Calculated properties

When interstitial C near the interface of nitrided SiO2 on the polar faces of 4H-SiC (0.6 Å into the amorphous SiO2 from interface 2, the C face, (000-1), of 4H-SiC against nitrided SiO2, bonded to 1 C + 3 Si at charge +2, bonded to 1 C + 2 Si at charge -4) is calculated with HISS (remark: one site in one model; includes a wider rearrangement of the stack; its depth differs with its charge; the same calculation in HSE06 missed its lab check), the Fermi level above the 4H-SiC VBM at which charge states +2 and 0 have equal formation energy is 0.53 eV.